With PBE+D2, we obtain for Ca6SnGeO2 [Fm-3m, #225] (remark: doubtful: it includes the strain energy of another functional's geometry) an energy of mixing from Ca3SnO and Ca3GeO in the Pm-3m structure of 6.337 meV/atom.